DFT results

When B2In4P3Sb3 (P3m1) is calculated with PET-OMAD-S (machine-learned potential), the bulk modulus B_0 is 65 GPa. When Ba5In4S7Te4 (Imm2) (+2% equibiaxial strain in (001)) is calculated with PBEsol, the E_strained − E_unstrained is 4.963 meV per atom and the mean in-plane normal stress in the tension-positive convention is 1.305 GPa.